Computed values

C₁₀H₈FeN₄O₂ [P-1] / hybrid DFT (HSE06) / calculated band gap 2.6 eV
CsTlFe2I8 [P-3] / r²SCAN+U+rVV10 / mean Bader basin volume (Cs) 44.3 Å³ / mean Bader basin volume (Tl) 32.6 Å³ / mean Bader basin volume (Fe) 14.2 Å³ / mean Bader basin volume (I) 51.6 Å³